Formula  Symmetry  Case  Theory  Remark  Workfunction [eV]  expt.
Al3In  I4/mmm  (100) surface, 10.5 Å film  r²SCAN  -  4.38  -
PdAs2  I4/mmm  nanosheet, 3 layers  rev-vdW-DF2  -  4.69  -
TiCrC2  R-3m  (11-20) surface, 7.3 Å film  optB86b-vdW  doubtful  4.57  -
TaGa2Al  I-4m2  (100) surface, 3.8 Å film  GGA-PBE  doubtful  3.83  -
NiAl  -  (110) surface slab, about 14 Å thick, with Mg for the outermost Al  GGA-PBE  -  4.02  -
MoP4  C2/c  (010) surface, 11.1 Å film  GGA-PBEsol  -  3.92  -
TiGeSi  Fdd2  (010) surface, 4.3 Å film  rev-vdW-DF2  -  4.38  -
anti-NiAs-type NbN  -  (11-20) surface, 6.0 Å film  GGA-PBE  -  3.83  NbN (phase not stated): work function = 3.92 eV
TiTaAgAl3  Amm2  (010) surface, 6.0 Å film  GGA-PBE  -  4.18  -
HfBiZn  P4/mmm  (110) surface, 6.8 Å film  r²SCAN  doubtful: the cells may differ in a second way, such as a distortion that only some of them made, so their differences needn't come from the stated change  4.45  -
Ru2GeSi  P4/mmm  (110) surface, 6.3 Å film  r²SCAN  -  4.79  -
Ru4CoNiAl6  Cmmm  (010) surface, 12.4 Å film  r²SCAN  doubtful  4.81  -
IrNiGe2  Pmn2_1  (100) surface, 5.4 Å film  r²SCAN  -  4.75  -
TiIrSi2  P2_1/m  (001) surface, 18.1 Å film  r²SCAN  -  4.99  -
Hf2TiC3  Immm  (010) surface, 9.0 Å film  GGA-PBEsol  -  4.26  -
Pt3Se4Te2  P3m1  nanosheet, 2 layers  PBE+D3(BJ)  doubtful  4.79  -
CrSb2  Pnnm  (010) surface, 13.8 Å film  GGA-PBEsol  not the ground state  4.59  -
WC-type VC  -  (11-20) surface, 7.0 Å film  r²SCAN  doubtful  4.14  VC (Fm-3m): work function = 3.85 eV (298 K)
ZrTiSi4  F222  (110) surface, 4.3 Å film  GGA-PBE  -  3.57  -
PbSnTe2  -  (110) surface slab, about 10 Å thick ({100} on the underlying cubic axes), with Cd for the outermost Sn  GGA-PBEsol  doubtful  4.71  -
Zr3TiN2  Amm2  (010) surface, 15.4 Å film  GGA-PBE  -  3.35  -
NbWS2Se2  Cm  nanosheet, 1 layer  GGA-PBEsol  doubtful  5.43  -
rock-salt HfN  -  (001) surface, 9.1 Å film  RPBE  -  1.60  HfN (Fm-3m): work function = 3.7 eV
PtAl2  -  (110) film, about 8 Å thick, with In for the outermost Al  WC  -  4.39  -
Fe5Co4Ni  P4/mmm  (110) surface, 7.9 Å film  GGA-PBEsol  -  4.96  -
hcp Ru  P63/mmc  (0001) surface, 10.6 Å film  GGA-PBE  -  4.94  work function = 5.52 eV (single crystal, (0001) face, photoemission)
B2 MgAu  Pm-3m  (110) surface, 11.5 Å film  GGA-PBE  -  3.73  -
PdPb2  I4/mcm  (101) surface, 9.1 Å film  GGA-PBEsol  -  4.01  -
VGaSb  P3112  (0001) surface, 4.6 Å film  GGA-PBEsol  -  4.26  -
Ni3Sn  P63/mmc  (0001) surface, 10.6 Å film  GGA-PBE  -  4.70  -
AuCuSb  Pmm2  (010) surface, 10.5 Å film  WC  -  4.55  -
CoNi2Cu2  I4/mmm  (110) surface, 5.3 Å film  GGA-PBEsol  -  4.90  -